First-principles data

CH3CHCHCH2(ads) → CH2CHCHCH2(ads) + H(ads) on the Ru(0001) surface was studied in harmonic transition-state theory on optB88-vdW//rev-vdW-DF2 (remark: the same calculation in rev-vdW-DF2 missed its lab check on barriers), where its log10 of the forward rate constant in s⁻¹ (200 °C) equals 9.4, its log10 of the forward rate constant in s⁻¹ (300 °C) equals 10.0, its log10 of the forward rate constant in s⁻¹ (400 °C) equals 10.4 and its log10 of the backward rate constant in s⁻¹ (300 °C, per site at unit coverages) equals 6.8.

Within harmonic transition-state theory on optB88-vdW//rev-vdW-DF2, the reaction cyclo[CCHCHCHCH]* → cyclo[CCCHCHCH]* + H* on Mo(110) (remark: the same calculation in rev-vdW-DF2 missed its lab check on barriers) is found to have a log10 of the forward rate constant in s⁻¹ (200 °C) of 7.9, a log10 of the forward rate constant in s⁻¹ (300 °C) of 8.8, a log10 of the forward rate constant in s⁻¹ (400 °C) of 9.5 and a log10 of the backward rate constant in s⁻¹ (300 °C, per site at unit coverages) of 3.7.